Calculated properties

formula; space group; theory; remark; piezoelectric stress coefficient (e14) [C/m²]; piezoelectric stress coefficient (e16) [C/m²]; piezoelectric stress coefficient (e21) [C/m²]; piezoelectric stress coefficient (e22) [C/m²]; piezoelectric stress coefficient (e23) [C/m²]; piezoelectric stress coefficient (e25) [C/m²]
TlTbP2Se6; P21; r2SCAN+rVV10 and r2SCAN; signs depend on the cell's orientation; 0.08; -0.07; -0.10; -0.09; -0.03; 0.08